Calculated properties

When an As-on-C substitution in Sn₂Si₅C (space group Pm) (1/4 substitution) is calculated with HSEsol, the density of electronic states g(E) within roughly 0.4 eV on either side of the Fermi level is 0.146 states/eV per atom.
When a Sb-on-Bi substitution in Ba-Au-Bi compound Ba₂Au₇Bi (space group P4̄m2) (1/4 substitution) is calculated with SevenNet-0 (machine-learned potential), the substitutional energy is -0.16 eV.
We ran DFT (LDA) on NbPtGe (space group P-6m2) (remark: doubtful: it includes the strain energy of another functional's geometry) and found that its E_form is -0.52 eV atom⁻¹.
We ran DFT-PBEsol on a (100) slab of W-Rh-Cu compound WRh₂Cu (space group I4/mmm) (7.7 Å slab) and found that its workfunction is 4.95 eV.